an extra C atom in amorphous Ru80P20, mean over cells by r2SCAN on a learned potential's geometries (remark: a learned potential made the glass) → mean hop length along the easiest endless path 1.5 Å
gaseous Co(CO)2(NO)(SMe2), name: dicarbonyl(dimethyl sulfide)(nitrosyl)cobalt by ωB97M-V//ωB97X-D3(BJ) (remark: spin-contaminated) → Co 3d share of the orbital emptied by vertical ionization 44 %, N 2p share of the orbital emptied by vertical ionization 21 %, O 2p share of the orbital emptied by vertical ionization 20 %, C 2p share of the orbital emptied by vertical ionization 9 %, root-mean-square radius of the orbital emptied by vertical ionization 1.7 Å